Hf3GeO8 [Pmmm, No. 47] / SevenNet-0 (machine-learned potential) / volume 12 Å³ per atom
vanadium tantalum phosphide (VTaP2) [P-3m1, No. 164] / r²SCAN / energy of formation -0.9 eV per atom